Calculated properties

Within r2SCAN+rVV10, Sc single atom on a free-standing 1H-MoSe₂ monolayer with a single O-for-Se substitution in the top Se layer (transition state for permeation through the layer) is found to have a shortest Sc-Mo distance of 2.63 angstrom and a structural deformation energy of the sheet of 6.73 eV.